Q: What does GGA-PBEsol give for neutral Va_Se (site 3 of 3) in B1 Sc6 Se5 [C2/m] (simulation box of 36 atoms)?
A: The density of states within about 0.4 eV of the Fermi level is 0.442 states/eV per atom.

Q: What does r2SCAN meta-GGA give for neutral Va_W (site 1 of 2) in Co3 Ir3 W2 [P-6m2] (simulation box of 24 atoms)?
A: The density of states within about 0.4 eV of the Fermi level is 0.846 states/eV per atom, the spin polarisation near the Fermi level is -27.74 %, the net spin moment of the cell is 12.55 μB and the largest spin moment on one atom is 1.580 μB.

Q: What does r2SCAN+D3(BJ)-ATM give for La2 Nb2 O5 S2 [I4/mmm]?
A: The density of states within about 0.4 eV of the Fermi level is 0.358 states/eV per atom.

Q: What does r2SCAN+D3(BJ)-ATM give for C5 Hf2 Nb2 W1 [R3m]?
A: The density of states within about 0.4 eV of the Fermi level is 0.270 states/eV per atom.

Task: estimate the r2SCAN+SOC result for Te substituting for S in HfZrCS [P-3m1] (1 in 8).
Answer: density of states within about 0.4 eV of the Fermi level 0.212 states/eV per atom

Task: estimate the r2SCAN-L result for Al2 Ni1 Ru1 [P4/mmm].
Answer: density of states within about 0.4 eV of the Fermi level 0.273 states/eV per atom

Task: estimate the BEEF-vdW result for Ga3 In3 La2 Y1 [Amm2].
Answer: density of states within about 0.4 eV of the Fermi level 0.618 states/eV per atom and energy of mixing from InYGa and InLaGa in the P-62m structure 2.560 meV/atom

Q: What does rVV10 give for neutral Va_W in O4 Ta1 W1 [Cm] (simulation box of 36 atoms)?
A: The density of states within about 0.4 eV of the Fermi level is 0.296 states/eV per atom.